Computed values

Ba₂LaTaO₆ (space group R3̄) | DFT (PBE) | a-axis lattice constant 6.186 Å | lattice constant c 14.89 Å | density 6.968 g/cm^3 | ⟨dNN⟩ 2.196 Å | shortest Ta–neighbor distance in the first coordination shell 2.018 Å | distance from tantalum to the furthest atom in its first coordination sphere 2.018 Å
KYS2 (space group R-3m) | DFT (r2SCAN) | a-axis lattice constant 4.042 Å | lattice constant c 21.95 Å | density 3.082 g/cm^3 | ⟨dNN⟩ 2.871 Å | shortest K–neighbor distance in the first coordination shell 3.190 Å | distance from potassium to the furthest atom in its first coordination sphere 3.190 Å; vs experiment: a = 4.022 Å (α-NaFeO2 type, X-ray diffraction)
In2HfZrSi2 (space group P-3m1), at 2 GPa | DFT (PBE) | a-axis lattice constant 4.782 Å | lattice constant c 5.790 Å | density 8.044 g/cm^3 | ⟨dNN⟩ 2.806 Å | shortest Si–neighbor distance in the first coordination shell 2.761 Å | distance from silicon to the furthest atom in its first coordination sphere 3.136 Å
Fe₉Co₇ (space group Pm3̄m) | DFT (PBE) | a-axis lattice constant 5.688 Å | density 8.258 g/cm^3 | ⟨dNN⟩ 2.462 Å | shortest Fe–neighbor distance in the first coordination shell 2.462 Å | distance from iron to the furthest atom in its first coordination sphere 2.464 Å
tungsten trisulfide (space group P4/ncc) | PBE+D3(BJ) | a-axis lattice constant 5.818 Å | lattice constant c 11.07 Å | density 4.965 g/cm^3 | ⟨dNN⟩ 2.198 Å | minimum distance from W to any other atom 2.119 Å
HgZn₂STe₂ (space group P3m1) | DFT (PBE) | a-axis lattice constant 4.310 Å | lattice constant c 10.65 Å | density 5.993 g/cm^3 | ⟨dNN⟩ 2.563 Å
PtCuAl₂ (space group P2/m), +1.5% (001) biaxial strain | DFT (PBEsol) | a-axis lattice constant 4.484 Å | unit-cell edge length b 2.874 Å | lattice constant c 4.769 Å | density 9.108 g/cm^3 | ⟨dNN⟩ 2.591 Å | shortest Pt–neighbor distance in the first coordination shell 2.591 Å
α-Sn (space group Fd-3m) | DFT (PBE) | a-axis lattice constant 6.653 Å | density 5.355 g/cm^3 | ⟨dNN⟩ 2.881 Å; vs experiment: a = 6.47 Å (α), density 5765 kg/m³ (α-Sn, 274 K)